With rev-vdW-DF2, we obtain for butanal adsorbed on Mo(110), with half a layer of O in threefold hollows (2×1) (coverage 0.89 per nm², intact) (remark: not checked against measurements) an E_ads (negative for stable adsorption) of -1.45 eV.